Calculated properties

r²SCAN+rVV10 run on bare Co(0001) surface, surface Co atom (bonded to 9 Co, and to Si of the adsorbate; level with the adsorbate-free surface's top heavy atom) beside reacted SiI4 (split into Si (on Co) and 4 × I (on Co)), surface coverage 1.19 nm⁻² (remark: other products may be lower) finished: minimum Co–Co bond length = 2.38 Å, largest bonded Co–Co distance = 2.48 Å, r(Co_surf–Si_ads) = 2.25 Å